We ran r²SCAN+rVV10 on the (150) surface of Ba2InN in Cmcm and found that its work function is 2.2 eV.
When L12 LiAl3 (110) is calculated with r²SCAN+rVV10, the work function is 4.0 eV.
When monoclinic Pd9P (010) in Cm is calculated with DFT (r2SCAN), the work function is 4.6 eV.
When beta1-PdZn (211) is calculated with DFT (r2SCAN), the work function is 4.5 eV.
We ran DFT (PBE) on the (111) surface of CsCl-type LaZn in Pm-3m and found that its work function is 2.9 eV.
We ran DFT (r2SCAN) on the (010) surface of Mg3PdPt4 in Pbam and found that its work function is 4.0 eV.
When the (110) surface of LiGaSi in F-43m is calculated with r²SCAN+rVV10, the work function is 3.6 eV.
When monoclinic PdPtCu (100) in C2/m is calculated with DFT (r2SCAN), the work function is 5.3 eV.
When rhombohedral RbTh3As4 (0001) in R-3m is calculated with DFT (PBE), the work function is 1.1 eV.
When orthorhombic HfPt2 (101) in Pnma is calculated with DFT (r2SCAN), the work function is 4.5 eV.
When tetragonal CsYRu4As4 (001) in P4/mmm is calculated with DFT (PBE), the work function is 1.1 eV.
We ran DFT (r2SCAN) on orthorhombic BaYSnS (010) in Cmcm and found that its work function is 1.3 eV.
When the (11-20) surface of Ba3YTe2Se3 in P63/mcm is calculated with r²SCAN+rVV10, the work function is 2.7 eV.
When cubic CaLa3 (110) in Pm-3m is calculated with DFT (PBE), the work function is 3.0 eV.
When the (100) surface of LuPdPb in F-43m is calculated with r²SCAN+rVV10, the work function is 4.2 eV.
We ran r²SCAN+rVV10 on the (100) surface of ZrAsS in P4/nmm and found that its work function is 4.5 eV.
We ran DFT (LDA) on orthorhombic LiSrPd4 (041) in Cmmm and found that its work function is 3.7 eV.
We ran DFT (PBE) on tetragonal LaZrSb (001) in P4/nmm and found that its work function is 2.1 eV.
We ran r²SCAN+rVV10 on cubic ScRu2Sb (110) in Fm-3m and found that its work function is 4.1 eV.
We ran r²SCAN+rVV10 on tetragonal LaIrAs (110) in I41md and found that its work function is 3.6 eV.
When cubic La3Sc (110) in Pm-3m is calculated with DFT (PBE), the work function is 3.0 eV.
We ran DFT (PBE) on tetragonal PtCu (101) in P4/mmm and found that its work function is 5.2 eV.
We ran r²SCAN+rVV10 on tetragonal Li2ZrPtSb2 (001) in P-4m2 and found that its work function is 3.5 eV.
When orthorhombic LuTi2Si (010) in Cmcm is calculated with DFT (r2SCAN), the work function is 2.9 eV.